harmonic transition-state theory on optB88-vdW//rev-vdW-DF2 predicts that the reaction CH3N(C)CHCNC* → CH3N(C)CHC* + CN* on Co(0001) (remark: the same calculation in rev-vdW-DF2 missed its lab check on barriers) has a log10 of the forward rate constant in s⁻¹ at 200 °C of 8.1, a log10 of the forward rate constant in s⁻¹ at 300 °C of 9.1, a log10 of the forward rate constant in s⁻¹ at 400 °C of 9.7 and a common logarithm of the rate constant of the back reaction in s⁻¹ per site, at 300 °C and unit coverages of 4.9.
harmonic transition-state theory on RPBE//rev-vdW-DF2 gives the reaction Ti(N(CH3)2)3(Cp)* → Ti(CH3NCH2)(N(CH3)2)2(Cp)* + H* on Si-terminated C54-TiSi2(111) precovered with 8.8 Si per nm² (1.82 nm² of surface per periodic cell) (remark: the barrier may be too high, as the path starts above the reactants' lowest state; the search may have missed a lower arrangement of the layer; may be too fast, as any rise to the separated fragments isn't counted; the reactant is unbound in this method, so this means little) a log10 of the forward rate constant in s⁻¹ at 200 °C of 6.0, a log10 of the forward rate constant in s⁻¹ at 300 °C of 7.4 and a log10 of the forward rate constant in s⁻¹ at 400 °C of 8.3.
harmonic transition-state theory on optB88-vdW//rev-vdW-DF2 gives the surface reaction NH₃(ads) → NH₂(ads) + H(ads) on Mo(110) precovered with 2.3 ethylcyclopentadienyl groups per nm² (1.75 nm² of surface per periodic cell) (remark: the same calculation in rev-vdW-DF2 missed its lab check on clean surfaces' barriers) a log10 of the forward rate constant in s⁻¹ at 200 °C of 7.8, a log10 of the forward rate constant in s⁻¹ at 300 °C of 8.7, a log10 of the forward rate constant in s⁻¹ at 400 °C of 9.3 and a common logarithm of the rate constant of the back reaction in s⁻¹ per site, at 300 °C and unit coverages of -1.7.
harmonic transition-state theory on rev-vdW-DF2 gives the H-elimination step cyclo[CCCHCHCH]* → cyclo[CCCCHCH]* + H* on a Ti₅Si₃(0001) slab with Si/Ti termination (remark: this method missed its lab check on barriers; the program warned about an electronic state) a log10 of the forward rate constant in s⁻¹ at 200 °C of 0.8, a log10 of the forward rate constant in s⁻¹ at 300 °C of 2.9, a log10 of the forward rate constant in s⁻¹ at 400 °C of 4.4 and a common logarithm of the rate constant of the back reaction in s⁻¹ per site, at 300 °C and unit coverages of -6.4.
harmonic transition-state theory on optB88-vdW//rev-vdW-DF2 predicts that the reaction Si2H6* → SiH3SiH2* + H* on Ru(10-15) precovered with 5.9 Si per nm² (1.35 nm² cell) (remark: the same calculation in rev-vdW-DF2 missed its lab check on clean surfaces' barriers; an adsorbate has partly split; an adsorbed state may be short-lived; it may split as it lands) has a log10 of the forward rate constant in s⁻¹ at 200 °C of 13.0, a log10 of the forward rate constant in s⁻¹ at 300 °C of 13.1 and a log10 of the forward rate constant in s⁻¹ at 400 °C of 13.1.
harmonic transition-state theory on RPBE//rev-vdW-DF2 predicts that the reaction MoH2Cp2* → MoH2(Cp)* + (Cp)* on Si-terminated tetragonal MoSi2(112) precovered with 6.1 Cl per nm² (1.65 nm² of surface per periodic cell) (remark: the surface itself rearranges; includes a transfer of charge that depends on the cell, and is probably overstated; the layer rearranges into a higher form than its reference, and a lower one may exist; the search may have missed a lower arrangement of the layer; may include a further rebuilding of the surface; DFT didn't follow the whole path; may be too fast, as any rise to the separated fragments isn't counted) has a log10 of the forward rate constant in s⁻¹ at 200 °C of -35.6, a log10 of the forward rate constant in s⁻¹ at 300 °C of -27.2 and a log10 of the forward rate constant in s⁻¹ at 400 °C of -21.2.
harmonic transition-state theory on optB88-vdW//rev-vdW-DF2 predicts that the conversion of surface-bound Al(CH₃)₃Cl and WO₂Cl into surface-bound Al(CH₃)₂Cl and WO₂(CH₃)Cl on W(110) (remark: the same calculation in rev-vdW-DF2 missed its lab check on barriers; a bond is so stretched that an adsorbate may be little more than its pieces; only an estimate, as no saddle converged) has a log10 k_fwd (s⁻¹ per site, unit coverages) at 200 °C of 1.2, a log10 k_fwd (s⁻¹ per site, unit coverages) at 300 °C of 3.1 and a log10 k_fwd (s⁻¹ per site, unit coverages) at 400 °C of 4.4.
harmonic transition-state theory on rev-vdW-DF2 gives the reaction W(CH₃)₆* → W(CH₂)(CH₃)₅* + H* on Si-terminated tetragonal WSi₂(112) precovered with 3.2 N(CH₃)₂ per nm² (1.24 nm² of surface per periodic cell) (remark: this method missed its lab check on clean surfaces' barriers; may be too fast, as any rise to the separated fragments isn't counted) a log10 of the forward rate constant in s⁻¹ at 200 °C of -0.2, a log10 of the forward rate constant in s⁻¹ at 300 °C of 2.1, a log10 of the forward rate constant in s⁻¹ at 400 °C of 3.7 and a log10 of the reactive sticking coefficient at 300 °C, neglecting site blocking by the layer of -9.9.
harmonic transition-state theory on r²SCAN+rVV10//rev-vdW-DF2 predicts that CHNH₂* → NH₂* + CH* on Al-terminated Ni₂Al₃(101̄1) (remark: the same calculation in rev-vdW-DF2 missed its lab check on barriers) has a log10 of the forward rate constant in s⁻¹ at 200 °C of 6.0, a log10 of the forward rate constant in s⁻¹ at 300 °C of 7.3, a log10 of the forward rate constant in s⁻¹ at 400 °C of 8.3 and a common logarithm of the rate constant of the back reaction in s⁻¹ per site, at 300 °C and unit coverages of -14.5.
harmonic transition-state theory on rev-vdW-DF2 predicts that the reaction Ni(CH2CHCH2)(Cp)* → Ni(Cp)* + CH2CHCH2* on Ni/Si-terminated NiSi(111) precovered with 3.5 CH3 per nm² (1.16 nm² of surface per periodic cell) (remark: this method missed its lab check on clean surfaces' barriers; the layer rearranges into a higher form than its reference, and a lower one may exist; DFT didn't follow the whole path; may be too fast, as any rise to the separated fragments isn't counted) has a log10 of the forward rate constant in s⁻¹ at 200 °C of 8.8, a log10 of the forward rate constant in s⁻¹ at 300 °C of 9.6, a log10 of the forward rate constant in s⁻¹ at 400 °C of 10.2 and a log10 of the reactive sticking coefficient at 300 °C, neglecting site blocking by the layer of -0.2.
harmonic transition-state theory on RPBE//rev-vdW-DF2 predicts that the HCO* → CH* + O* step on Ni-terminated δ-Ni₂Si(100), indexed with b < a < c, at an Si precoverage of 15.3 nm⁻² (1.05 nm² of surface per periodic cell) has a log10 of the forward rate constant in s⁻¹ at 200 °C of 6.4, a log10 of the forward rate constant in s⁻¹ at 300 °C of 7.6, a log10 of the forward rate constant in s⁻¹ at 400 °C of 8.5 and a common logarithm of the rate constant of the back reaction in s⁻¹ per site, at 300 °C and unit coverages of -8.5.
harmonic transition-state theory on optB88-vdW//rev-vdW-DF2 predicts that the reaction Co(acac)2* + H* → Co(acac)* + Hacac* on Si-terminated CoSi2(111) precovered with 8.1 H per nm² (1.49 nm² cell, Hacac: acetylacetone (enol), acac: acetylacetonate) (remark: the same calculation in rev-vdW-DF2 missed its lab check on clean surfaces' barriers; the layer has a lower arrangement that the search missed; the barrier may be too high, as the path starts above the reactants' lowest state; DFT didn't follow the whole path; may be too fast, as any rise to the separated fragments isn't counted) has a log10 k_fwd (s⁻¹ per site, unit coverages) at 200 °C of 0.9, a log10 k_fwd (s⁻¹ per site, unit coverages) at 300 °C of 3.3 and a log10 k_fwd (s⁻¹ per site, unit coverages) at 400 °C of 5.0.
harmonic transition-state theory on RPBE//rev-vdW-DF2 gives the reaction Al(CH3)* → Al* + CH3* on Al/Rh-terminated RhAl(110) precovered with 5.9 Al(CH3) per nm² (1.01 nm² of surface per periodic cell) (remark: the barrier may be too high, as the path starts above the reactants' lowest state; the saddle has no imaginary mode on a rigid slab) a log10 of the forward rate constant in s⁻¹ at 200 °C of -8.9, a log10 of the forward rate constant in s⁻¹ at 300 °C of -5.1 and a log10 of the forward rate constant in s⁻¹ at 400 °C of -2.4.
harmonic transition-state theory on RPBE//rev-vdW-DF2 gives the step Ir(acac)(CO)₂* → Ir(CH₃C(O)CC(CH₃)O)(CO)₂* + H* on the (211) surface of iridium precovered with 2.2 B atoms per square nanometre (1.82 nm² cell, acac: acetylacetonate) (remark: may be too fast, as any rise to the separated fragments isn't counted) a log10 of the forward rate constant in s⁻¹ at 200 °C of -3.2, a log10 of the forward rate constant in s⁻¹ at 300 °C of -0.6, a log10 of the forward rate constant in s⁻¹ at 400 °C of 1.3 and a log10 γ at 300 °C, γ = reaction probability per gas-surface collision of -3.2.
harmonic transition-state theory on r²SCAN+rVV10//rev-vdW-DF2 predicts that the reaction Ta(CH3)3Cl2* → Ta(CH3)2Cl2* + CH3* on Si-terminated TaSi2(10-12) precovered with 13.8 H per nm² (1.53 nm² cell) (remark: the same calculation in rev-vdW-DF2 missed its lab check on clean surfaces' barriers; the surface itself rearranges; may be too fast, as any rise to the separated fragments isn't counted) has a log10 of the forward rate constant in s⁻¹ at 200 °C of 1.1, a log10 of the forward rate constant in s⁻¹ at 300 °C of 2.9, a log10 of the forward rate constant in s⁻¹ at 400 °C of 4.1 and a log10 of the reactive sticking coefficient at 300 °C, neglecting site blocking by the layer of -9.7.
harmonic transition-state theory on optB88-vdW//rev-vdW-DF2 gives the reaction HI* → H* + I* on Co/Si-terminated CoSi(100) precovered with 6.0 I per nm² (1.17 nm² cell) (remark: the same calculation in rev-vdW-DF2 missed its lab check on clean surfaces' barriers) a log10 of the forward rate constant in s⁻¹ at 200 °C of 5.4, a log10 of the forward rate constant in s⁻¹ at 300 °C of 6.6, a log10 of the forward rate constant in s⁻¹ at 400 °C of 7.5, a common logarithm of the rate constant of the back reaction in s⁻¹ per site, at 300 °C and unit coverages of 7.4 and a log10 of the reactive sticking coefficient at 300 °C, neglecting site blocking by the layer of -5.2.